Formula  System  Method  Remark  Result
SiH2I2 on IrSi(011) (axes b < a < c), Si termination, precovered with 7.6 Si per nm²  surface cell area 1.57 nm²  rev-vdW-DF2  -  net Bader charge of the adsorbate 0.01 e; adsorption-induced work function change -0.23 eV; wavenumber of the stiffest harmonic adsorbate mode 2196 cm⁻¹
reaction Pt(CH3)3(Cp)* → Pt(CH2)(CH3)2(Cp)* + H* on Si-terminated PtSi(011) (axes b < a < c) precovered with 5.7 Cl per nm²  surface cell area 1.58 nm²  r2SCAN+rVV10//rev-vdW-DF2  the same calculation in rev-vdW-DF2 missed its lab check on clean surfaces' barriers; the surface itself rearranges; the layer rearranges into a higher form than its reference, and a lower one may exist  barrier height from the adsorbed reactant to the transition state 2.89 eV; transition-state energy relative to the gas-phase reactant 2.41 eV
monoclinic zirconium(IV) oxide  Zr-site Be (Be_Zr), total spin moment of 0 μB in the 0 charge state and 1 μB in the -1 charge state, with a metastable structure in the 0 charge state  HSE  it has rearranged away from the named sites; the same atoms are lower as another defect; one charge is never the lowest (negative U)  mass-weighted lattice relaxation ΔQ between the 0 and -1 charge states 3.98 amu^½ Å; peak atomic displacement for the 0/-1 charge-state pair 0.53 angstrom
CO adsorbed on hydroxylated α-Al2O3(1-102), with 4.1 terminal OH and 4.1 bridging OH per nm²  coverage 0.82 per nm², intact  HSE06-D3//r2SCAN+rVV10  not checked against measurements  electronic adsorption energy ΔE_ads, exothermic negative -0.76 eV
aqueous-phase hydrolysis of the Ti-O linkage by water in the Ti(OH)3-OTi(OH)3 cluster representing TiO2  cluster-continuum, 1 added explicit waters, pure H2O, hydrolysis path  r2SCAN-D4/SMD//B3LYP-D4  this method missed its lab check; the metal has fewer neighbors than in many solids, so may react far more easily than its film; the metal may hold too few waters; ωB97M-V's barriers on metals are below measured ones; forms with a further bridge, which can be much lower, were left out  overall free-energy barrier ΔG‡ (25 °C, largest climb from the reactants or any earlier minimum) 38.8 kJ/mol; log10 k (Eyring, per bond, k in s⁻¹, 25 °C, pure water) 6.0
amorphous Ga2O3  O atom (bonded to 3 Ga; 3.75 Å from the defect) at an O vacancy holding two H (charge +2; as one H on metal and a hydroxyl; the missing O was bonded to 3 Ga; nearest metals Ga at 1.7 Å, Ga at 2.1 Å, Ga at 2.9 Å, Ga at 3.3 Å and Ga at 3.4 Å)  LAK on r2SCAN geometries  such values missed their lab check; a learned potential made the glass  NQCC C_Q for ¹⁷O 5.83 MHz
antipolar orthorhombic (Pbca) ZrO2 with Ge on 3.12% of the cation sites and Ti on 3.12% of the cation sites  stress-free, one quasi-random Zr30GeTiO64 cell  r2SCAN+rVV10  -  effective CN of O 3.4; mean bond length at O sites 2.132 angstrom
(100)-oriented Si0.5Ge0.5 with a 2×1 surface whose dimer atoms each carry one H  etch step H2O2(g) → H2O (near the surface, with no covalent bond to it) + O (on the site's neighbour Si and a further Si), with the surface's Si-Si parted (the first reaction of H2O2 near the Ge-Si back bond of (*Ge)(*Si)(*SiH)GeH), near the site: one Si that starts bonded to Si at 2.34, Si at 2.36, Si at 2.39 and Ge at 2.40 Å, 1.22 nm² cell  r2SCAN+rVV10  not checked against measurements; one random arrangement of the alloy  reactant adsorption energy (negative if bound) -0.31 eV; reaction energy ΔEr (product relative to isolated reactants) -4.95 eV
a single Cr adatom at a close-packed step of Al(100)  -  transition-state theory on PBEsol with r2SCAN+rVV10's prefactor  the same calculation in r2SCAN+rVV10 missed its lab check on barriers  Γ_hop per path for step descent at 25 °C 9.1e-06 s⁻¹; Γ_hop per path for step descent at 100 °C 0.034 s⁻¹; Γ_hop per path for step descent at 250 °C 400 s⁻¹; Γ_hop per path for step descent at 400 °C 72000 s⁻¹
O vacancy with added S near the amorphous ZrO2/amorphous Al2O3 interface  d_int = 0.1 Å (in a-Al2O3, from interface #1)  TASK  one site in one model; a metastable level in HSE06; includes a wider rearrangement of the stack; an unsure charge correction; the same calculation in HSE06 missed its lab check  (+4/+3) charge transition level above the VBM of amorphous ZrO2 1.64 eV
low quartz (silicon(IV) oxide)  complex of Si-site Zr and Na at an interstitial site (Zr_Si–Na_i), charge 0, spin 1/2, about C1 symmetry, nucleus: Si with 4 O at 1.58 to 1.63 Å, 3.32 Å from the atom with the most spin  HSE  this charge is never the stable one; the isotropic part lacks core polarization  smallest-magnitude principal value of the ²⁹Si hyperfine tensor -7.52 MHz; ²⁹Si A-tensor principal component of second-largest magnitude -7.54 MHz; ²⁹Si HF tensor principal value Aii (largest in magnitude) -9.66 MHz
the reaction AlI* → Al* + I* on Al/Rh-terminated RhAl(110) precovered with 8.9 O per nm²  1.01 nm² cell  r2SCAN+rVV10//rev-vdW-DF2  the same calculation in rev-vdW-DF2 missed its lab check on clean surfaces' barriers; the surface itself rearranges; may include a further rebuilding of the surface  barrier height from the adsorbed reactant to the transition state 0.89 eV; reverse barrier referenced to the products adsorbed separately 1.03 eV; change in transition-state energy from the clean surface, with both energies relative to the gas -0.59 eV